DFT results

At the HSE06 (partly with r2SCAN force constants) + T-matrix and Boltzmann transport level, H on As's site in cubic BAs (space group F-43m) (neutral, H relaxed off the site, 1e20 defects/cm³) (remark: the same calculation in r2SCAN missed its lab check; from a small supercell, whose images affect the defect strongly) shows an average inverse phonon lifetime due to defects at 1.5 THz of 1.3 ns⁻¹, an average inverse phonon lifetime due to defects at 2 THz of 4.4 ns⁻¹, an average inverse phonon lifetime due to defects at 3 THz of 31 ns⁻¹, an average inverse phonon lifetime due to defects at 4 THz of 110 ns⁻¹, an average inverse phonon lifetime due to defects at 6 THz of 90 ns⁻¹ and an average inverse phonon lifetime due to defects at 8 THz of 90 ns⁻¹.